{"formula": "Ge6SSe3Te2", "sg": "P1, triclinic", "case": "neutral vacant tellurium site (site 1 of 2), 36-atom cell, from the pure elements", "xc": "LDA", "remark": "doubtful: it includes the strain energy of another functional's geometry", "energy of formation [eV]": 2.27}